DFT results

Calculations on tetrakis(dimethylamido)hafnium adsorbed on a full inhibitor layer of acetic acid (bound by AcOH → C2H3O2* + ½ H2; 7.4 per nm²), less one molecule per cell, on bare W(110) (1.48 nm² cell) with rev-vdW-DF2//r²SCAN+rVV10 (remark: not checked against measurements) yield a molecular E_ads, negative for exothermic adsorption of -0.44 eV.
With r²SCAN+rVV10, we obtain for H2O adsorbed on a full inhibitor layer of aniline (bound by aniline + OH* → C6H6N* + H2O; 3.9 per nm²) on amorphous Ta2O5 with 4.7 OH per nm² (1.27 nm² cell) (remark: this method missed its lab check on layers' densities and losses; one patch of a glass that a learned potential made; the slab has a lower form) a molecular E_ads, negative for exothermic adsorption of -0.92 eV.